DFT results

DFT-r2SCAN predicts that Au₃Ag₂Ca₂ [C2/m, No. 12] (remark: metallic, and in good metals electrons carry most of the heat) has a Pugh's ratio B/G of 3.09, a speed of longitudinal sound waves of 3.28 km/s, a transverse sound velocity of 1.56 km/s, a Debye-averaged speed of sound of 1.75 km/s, a Θ_D of 188 K and a glass limit of κ_lat of 0.46 W m-1 K-1.
DFT-r2SCAN gives TaTi₂ [P1̄, No. 2] a formation energy per atom of 0.07 eV per atom.
DFT-r2SCAN gives MnIr3Al2 [P-3m1] a nearest-neighbour Ir–Al distance of 2.58 Å and a nearest-neighbour Mn–Ir distance of 2.61 Å.
r2SCAN+rVV10 predicts that C3H2O4 [P41212] has an effective mass of electrons of 13.00 m_e.